ScGa(BO3)2 (R-3) by r2SCAN -> aa component of the lattice thermal conductivity tensor at room temperature (BTE with r2SCAN force constants) 15.20 W/mK, lattice thermal conductivity along the b axis at room temperature (BTE, r2SCAN) 15.20 W/mK, c-axis phonon thermal conductivity κ_ph at room temperature (Boltzmann transport equation, r²SCAN meta-GGA) 12.77 W/mK, κ-weighted median phonon MFP (r2SCAN, BTE, 300 K) 41.0 nm, Tr(κ_L)/3 of the isotopically pure material at room temperature (BTE, r2SCAN functional) 14.60 W/mK, r2SCAN BTE 4ph share of heat-carrying phonon scattering at room temperature 3.0 %